DFT results

At the HSE06 level, Mg on Si's site in diamond cubic Si [Fd-3m] (net spin 3 μB at charge +1 and 2 μB at charge 0) (remark: the spin is unsure; from an extrapolated curve; such barriers missed their lab check, and real ones can be far lower) shows a classical capture barrier from the configuration-coordinate curves (electron capture at charge +1) of 1.04 eV and a classical capture barrier from the configuration-coordinate curves (hole capture at charge 0) of 0.01 eV. According to HSE06, vanadium (V, which isn't a vacancy) on Si's site in α-quartz SiO2 [P3221] (charge -1, spin 1, about C2 symmetry, nucleus: Si with 4 O at 1.58 to 1.63 Å, 3.16 Å from the atom with the most spin, mean of 2 alike, the higher in isotropic coupling's size of 2 such) (remark: the isotropic part lacks core polarization) has a principal ²⁹Si hyperfine value (smallest in size) of -5.19 MHz, a principal ²⁹Si hyperfine value (middle in size) of -5.94 MHz and a principal ²⁹Si hyperfine value (largest in size) of -7.86 MHz. According to optB88-vdW//r2SCAN+rVV10, the reaction [C2H3O2]* + HfI4 → I* + [C2H3O2]HfI3* at a full inhibitor layer of acetic acid (bound by AcOH → C2H3O2* + ½ H2; 6.7 per nm²) on bare Cu(111) surface (1.48 nm² cell) (remark: not checked against measurements; a product has no bond to the surface, and might desorb) has a reaction energy (from the separated reactants to the adsorbed products) of -1.69 eV. At the rev-vdW-DF2 level, Ti4 cluster adsorbed on clean AlN(10-10) (unreacted with the surface) (remark: the same calculation in r2SCAN+rVV10 missed its lab check; the flat form isn't level) shows an energy of the heaped or upright form less the flat-lying form of 1.89 eV. At the HSE06 level, tetragonal ZrO2 (P42/nmc) with cation sites 6.25% occupied by La and O sites 1.56% vacant for compensation and 3.12% vacant uncompensated (stress-free, one quasi-random Zr30La2O61 cell) (remark: not checked against measurements) shows a mean optical permittivity of 5.03. At the harmonic transition-state theory on optB88-vdW//rev-vdW-DF2 level, SiHCH2CHCH2* dissociation to SiCH2CHCH2* + H* on Ni-terminated δ-Ni2Si(100) (cell axes ordered b < a < c) (remark: the same calculation in rev-vdW-DF2 missed its lab check on barriers) shows a log10 of the forward rate constant in s⁻¹ (200 °C) of 10.5, a log10 of the forward rate constant in s⁻¹ (300 °C) of 11.1, a log10 of the forward rate constant in s⁻¹ (400 °C) of 11.5 and a log10 of the backward rate constant in s⁻¹ (300 °C, per site at unit coverages) of 10.4. According to r2SCAN + T-matrix and Boltzmann transport, Li_i in cubic BAs [F-43m] (charge +1, no free-carrier scattering, 1e20 defects/cm³) (remark: this method missed its lab check on dopants that give free carriers) has a reduction of the lattice thermal conductivity at 300 K of 78 % and an added thermal resistivity at 300 K of 2.4 m K/kW. According to HSE06 on r2SCAN+rVV10 geometries, Hf0.75Zr0.25O2 in the monoclinic P21/c phase (stress-free, one quasi-random Hf24Zr8O64 cell) (remark: not checked against measurements) has a highest filled level relative to the polar Pca21 phase's (aligned at the anions) of 0.03 eV and a lowest empty level relative to the polar Pca21 phase's (aligned at the anions) of -0.28 eV. At the transition-state theory on optB88-vdW//r2SCAN+rVV10 level, the reaction O-[C6H11]* + Ru(EtCp)2 → O-Ru(EtCp)* + [C6H11]EtCp (Ru(EtCp)2 = bis(ethylcyclopentadienyl)ruthenium) at a full inhibitor layer of 3-hexyne (bound by hexyne + H* → C6H11*; 2.5 per nm²) on amorphous HfO2 with 6.7 OH per 100 Å² of surface (1.19 nm² cell, gas at 10 Pa) (remark: not checked against measurements; an unconfirmed saddle; one patch of a glass that a learned potential made; with estimated vibrations) shows a log10 of the rate constant of the reaction from the adsorbed state in s⁻¹ (250 °C) of -21.1. According to harmonic transition-state theory on optB88-vdW//rev-vdW-DF2, the TiSi(210) surface step from NH3* + Cl* to NH2* + HCl* (reaction on the Si-terminated slab, bulk cell b < c < a) (remark: the same calculation in rev-vdW-DF2 missed its lab check on barriers; a lower minimum lies just before the saddle) has a log10 of the forward rate constant in s⁻¹ (200 °C, per site at unit coverages) of -3.9, a log10 of the forward rate constant in s⁻¹ (300 °C, per site at unit coverages) of -0.9 and a log10 of the forward rate constant in s⁻¹ (400 °C, per site at unit coverages) of 1.2. According to rev-vdW-DF2, the Rh(111)-mediated dissociation RhO(Me-amd)_ad → Rh(Me-amd)_ad + O_ad (Me-amd: N,N'-dimethylacetamidinate) (remark: this method puts whole depositions too far uphill) has a reaction energy (each species adsorbed separately) of 0.18 eV. At the harmonic transition-state theory on rev-vdW-DF2 level, decomposition of adsorbed Al(CH2CHCH2)(CH3)2 to adsorbed Al(CH3)2 and adsorbed CH2CHCH2 on Al/Ir-terminated IrAl(110) (remark: this method missed its lab check on barriers) shows a log10 of the forward rate constant in s⁻¹ (200 °C) of 8.8, a log10 of the forward rate constant in s⁻¹ (300 °C) of 9.6, a log10 of the forward rate constant in s⁻¹ (400 °C) of 10.1, a log10 of the backward rate constant in s⁻¹ (300 °C, per site at unit coverages) of 5.7 and a log10 of the reaction probability per collision from the gas (300 °C) of 0.0. At the rev-vdW-DF2 level, free-standing 1T-SnS2 monolayer with Ti at the S site (remark: the same atoms are lower as another defect; its spin or shape changed in this method; such values missed their lab check) shows a transition level above valence band (+1/0) of 1.04 eV, a transition level below conduction band (+1/0) of 0.45 eV and a transition level relative to the vacuum level (+1/0) of -5.91 eV. At the r2SCAN+rVV10 level, the reaction WCl5 → WCl3* + Cl* + Cl* (in which further bonds part too) on bare Ru(0001) surface (1.01 nm² cell) (remark: not checked against measurements; other bonds change too) shows a reaction energy (from the separated reactants to the adsorbed products) of -6.03 eV. At the r2SCAN level, polar orthorhombic (space group No. 29) ZrO2 with Ce on 12.5% of cation sites, the dopants arranged to fill adjacent cation planes normal to c in turn (stress-free, Zr28Ce4O64 cell, uniform polarization reversal with the polar and spacer layers swapping roles) (remark: not checked against measurements) shows a switching barrier of 17.6 meV per formula unit, an energy of the reversed state relative to the start, with the dopants left in place of 0.0 meV per formula unit and a spontaneous polarization (half the charge switched along c) of 44.7 μC/cm². According to HSE06 ΔSCF on r2SCAN geometries, a hydroxyl's O at interstitial H (charge +1) in a-InGaZnO (In:Ga:Zn = 4:2:3) (remark: a learned potential made the glass; without the cell's charged background, about 0.2 eV higher per unit of positive charge; some sites aren't minima in HSE06; some sites include a lasting rearrangement of the glass) has a core-level O 1s binding-energy shift (relative to its element's mean in the defect-free film, mean over 23 sites) of 1.39 eV, a core-level O 1s binding-energy shift (relative to its element's mean in the defect-free film, lowest of 23 sites) of 0.62 eV, a core-level O 1s binding-energy shift (relative to its element's mean in the defect-free film, highest of 23 sites) of 1.98 eV, a core-level O 1s binding-energy shift (relative to its element's mean in the defect-free film, mean over the 6 sites where it's bonded to 2 In and 1 Zn) of 1.34 eV, a core-level O 1s binding-energy shift (relative to its element's mean in the defect-free film, mean over the 3 sites where it's bonded to 3 In) of 1.53 eV and a core-level O 1s binding-energy shift (relative to its element's mean in the defect-free film, mean over the 6 sites where it's bonded to 1 In and 2 Zn) of 1.60 eV.